Simulation summary

A Zr atom (in C9H17N2Zr; bonded to 2 N and 5 C, and to Ge of the surface) of the adsorbed product of the step ZrCp(NMe2)3 → Zr(C5H5)(NMe2)2* + NMe2* on bare Ge(100), with buckled dimers (p(2×2)) (coverage 0.78 per nm²) was studied in r2SCAN+rVV10 (remark: the product may have lower forms), where its shortest bond length Zr-N equals 2.01 Å, its longest bond length Zr-N equals 2.32 Å, its shortest bond length Zr-C equals 2.49 Å, its longest bond length Zr-C equals 2.54 Å, its bond length Zr-Ge (to the surface) equals 2.71 Å and its height above the adsorbate-free surface's top heavy atom equals 1.7 Å.